Computed values

Within r²SCAN+U, Na4FePtO6 (space group C2) is found to have a plasma frequency of 0.99 eV, a rms Fermi velocity of 0.91 ×10⁵ m/s, a resistivity times mean free path of 49.2 ×10⁻¹⁶ Ω m², a lowest plasma frequency of 0.88 eV, a highest plasma frequency of 1.06 eV and a resistivity times mean free path along best axis of 44.8 ×10⁻¹⁶ Ω m². Within r²SCAN+rVV10, CsNiScS3 (space group P2_1/m) is found to have a plasma frequency of 1.67 eV, a rms Fermi velocity of 3.27 ×10⁵ m/s, a resistivity times mean free path of 60.5 ×10⁻¹⁶ Ω m², a lowest plasma frequency of 0.03 eV, a highest plasma frequency of 2.72 eV and a resistivity times mean free path along best axis of 24.1 ×10⁻¹⁶ Ω m².